Simulation summary

GGA-PBEsol gives Cs4SnTeS3 (space group R3m) a mean atomic volume of 40.1 Å^3/atom.